compound  case  functional  remark  result
a parallel bilayer of WS2 in AbA BcB stacking  under a vertical pressure of 1 GPa, sites lettered from the bottom, anions in capitals  r2SCAN+rVV10  not checked against measurements  interlayer spacing d (between the facing atomic planes) 3.018 Å; potential step (top vacuum minus bottom vacuum) -68.5 mV; interlayer shear mode frequency in the rigid-layer approximation 19.4 cm-1; rigid-layer breathing mode frequency 34.4 cm-1; energy separation of the two uppermost valence bands at the K point 77 meV; ΔV (electrostatic potential averaged over atomic sites, top layer − bottom layer) -67.5 mV
bilayer 3R-WSe2 with stacking sequence AbA-BcB from bottom to top  at +4% biaxial strain, sites lettered from the bottom, anions in capitals  rev-vdW-DF2  not checked against measurements; sensitive to the choice of valence shells  interlayer spacing d (between the facing atomic planes) 3.116 Å
a bilayer of α-In2Se3 (fourfold side up) on α-In2Se3 (fourfold side down) in AbBcA BaCcB stacking  sites lettered from the bottom, anions in capitals  r2SCAN+rVV10  not checked against measurements; a layer's own planes slip at some shifts, so it may keep its form only by symmetry  interlayer spacing d (between the facing atomic planes) 3.073 Å; potential step (top vacuum minus bottom vacuum) 17.6 mV; interlayer shear mode frequency in the rigid-layer approximation 12.3 cm-1; rigid-layer breathing mode frequency 21.3 cm-1; ΔV (electrostatic potential averaged over atomic sites, top layer − bottom layer) 17.2 mV; interlayer electron transfer (bottom to top) -0.66 ×10¹² cm⁻²
AbC/AcB structure of antiparallel (AP) bilayer SnSe2  at -4% biaxial strain, sites lettered from the bottom, anions in capitals  rev-vdW-DF2  not checked against measurements; sensitive to the choice of valence shells  interlayer spacing d (between the facing atomic planes) 3.032 Å